According to r2SCAN molecular dynamics, the recoil ejection of F from the surface of HF-treated Si(111) (starting termination of one H per top Si, uptake of 2.6 HF per nm²) (kick along the outward normal to the F atom, which has 1 F-Si bond to the surface and is outermost, 1.15 nm² cell at 0 K, one trajectory after a recoil of 4.881 eV, the departing fragment being the kicked atoms with any ligands that hung on them, less any that have broken away) has a kinetic energy associated with the fragment's normal velocity at 7.88 fs of 3.95 eV, a kinetic energy associated with the fragment's normal velocity at 16.75 fs of 2.17 eV, a kinetic energy associated with the fragment's normal velocity at 33.25 fs of 0.17 eV, a kinetic energy associated with the fragment's normal velocity at 55.75 fs of 0.88 eV and a kinetic energy associated with the fragment's normal velocity at 142.75 fs of 0.07 eV. According to r2SCAN molecular dynamics, the recoil ejection of AlBr2 from the surface of initially clean Al(111) with 10.9 Br atoms added per nm² (single-trajectory MD, 1.834 eV recoil of the whole AlBr2 group along the outward surface normal, 2 Al-Br bonds to the surface, Al 2.06 Å below the highest atom, 0.83 nm² cell, 0 K, departing fragment including ligands taken along by the kicked atoms and excluding any that broke off) (remark: may be off, as the trajectory didn't conserve energy well) has a kinetic energy associated with the fragment's normal velocity at 39.03 fs of 1.36 eV, a kinetic energy associated with the fragment's normal velocity at 89.67 fs of 0.59 eV, a kinetic energy associated with the fragment's normal velocity at 179.27 fs of 0.15 eV, a kinetic energy associated with the fragment's normal velocity at 522.1 fs of 0.00 eV, a kinetic energy associated with the fragment's normal velocity at 1133.74 fs of 0.12 eV and a kinetic energy associated with the fragment's normal velocity at 1285.68 fs of 0.06 eV.